Calculated properties

When the (100) surface of NbPd2 [I4/mmm] (6.7 Å film) is calculated with mBEEF, the DOS near E_F (about ±0.2 eV) is 1.126 states/eV per atom.
We ran DFT (PBEsol) on SnGeSi2O8 [P1] and found that its enthalpy of mixing ΔH_mix from the Cc end members GeSiO4 and SnSiO4 is 4.147 meV/atom.
When CaRhBi2 [P4/nmm] is calculated with DFT (r2SCAN), the DOS near E_F (about ±0.2 eV) is 0.675 states/eV per atom.
When Sc2AsPO8 [Amm2] is calculated with DFT (r2SCAN), the calculated band gap is 3.82 eV.
We ran hybrid DFT (HSE06) on a (11-20) film of KZrTe2 (about 8 Å thick (on the ordered crystal's own axes), with Rb for the outermost K) and found that its work function φ is 3.15 eV.
When Hf4Te3Se [C2] is calculated with PET-OMat-S (machine-learned potential), the Hill-averaged shear modulus G_H is 56.98 GPa, the E_Hill is 146.5 GPa, the ω_max(Γ) of the simulation cell is 205.3 cm^-1, the enthalpy of mixing ΔH_mix from the I41md end members HfSe and HfTe is 31.88 meV/atom, the Poisson's ratio from the Hill-averaged bulk and shear moduli is 0.285 and the longitudinal wave speed c_L in a polycrystal is 4.195 km/s.
When La2NiN2 [Fmmm] is calculated with PET-OMat-S (machine-learned potential), the bulk modulus B_0 is 108 GPa.
We ran PBEsol+DMFT on a (1 0 0)-oriented surface of TiCrN [P4/nmm] (t_film = 7.3 Å) and found that its calculated band gap is 0.00 eV.
When the neutral silicon vacancy (site 3 of 12) in SnGe3Si12 [Cm] (cell size N_atoms = 48) is calculated with BEEF-vdW (remark: doubtful: the moment doesn't fit the electron count, so bands are partly filled on this k-mesh), the calculated E_LUMO − E_HOMO is 0.000 eV.
We ran SevenNet-0 (machine-learned potential) on LaSnO [P4/nmm] and found that its Hill-averaged shear modulus G_H is 13.35 GPa, its E_Hill is 37.00 GPa, its elastic modulus C11 is 85.72 GPa, its elastic modulus C12 is 41.72 GPa, its elastic modulus C13 is 38.15 GPa and its elastic modulus C33 is 79.57 GPa.
We ran rVV10 on a germanium-for-niobium substitution in 1T-NbS2 [P-3m1] (1 out of 9) and found that its substitutional energy is 2.51 eV.
When W5Cr3N8 [P3m1] is calculated with v2-sregTM, the DOS near E_F (about ±0.4 eV) is 0.444 states/eV per atom, the spin polarization near the Fermi level is 18.67 % and the maximum local spin moment is 1.900 μ_B.